When ZrMoN2 in P-6m2 (+1% biaxial strain in the (0001) plane) is calculated with vdW-DF-cx, the volume is 12.9 Å³ per atom.